amorphous InGaZnO4, In atom (bonded to 6 O; 3.93 Å from the defect) at an O vacancy holding one H (charge +1; as H on metal; the missing O was bonded to 3 In and 1 Zn; nearest metals Zn at 1.9 Å, In at 2.0 Å, In at 2.4 Å, In at 2.4 Å and Ga at 3.5 Å) by r2SCAN (remark: such values missed their lab check, which had only other elements; a learned potential made the glass) → quadrupole coupling C_Q of ¹¹⁵In -378 MHz, field-gradient asymmetry η 0.57
methylated amorphous SiO2 with 2.8 × 10¹⁴ Si-CH3/cm² and 1.4 × 10¹⁴ OH/cm² (SiOCH model), reaction O-H* + RuCpEt(CO)2 → O-Ru(C5H5)(CO)2* + C2H6 (RuCpEt(CO)2 = dicarbonyl(cyclopentadienyl)(ethyl)ruthenium) at a full inhibitor layer of bis(dimethylamino)dimethylsilane (bound by SiMe2(NMe2)2 + H* → SiC4H12N* + C2H7N; 0.7 per nm²), cell footprint 1.45 nm², gas pressure set to 10 Pa by transition-state theory on rev-vdW-DF2//r²SCAN+rVV10 (remark: not checked against measurements; an unconfirmed saddle; one patch of a glass that a learned potential made; the separated products may be too high; the slab may have a lower form; with estimated vibrations) → log10 of the net rate per site in s⁻¹, ignoring competing reactions (150 °C) -20.8, log10 of the net rate per site in s⁻¹, ignoring competing reactions (250 °C) -17.1, log10 of the net rate per site in s⁻¹, ignoring competing reactions (350 °C) -14.5
CCHC(C)CO(ads) → CCHCC(ads) + CO(ads) on Ru(10-11) by r²SCAN+rVV10//rev-vdW-DF2 (remark: not checked against measurements) → reaction energy (each species adsorbed separately) -0.75 eV
bare (110)-oriented molybdenum surface, O atom (in C4O4W; bonded to C) of the adsorbed product of the step W(CO)5* → W(CO)4* + CO* (earlier: W(CO)6 dissociates at its bond to CO), θ = 0.89 nm⁻² by r²SCAN+rVV10 (remark: the product may have lower forms) → bond length O-C 1.14 Å, height above the adsorbate-free surface's top heavy atom 4.9 Å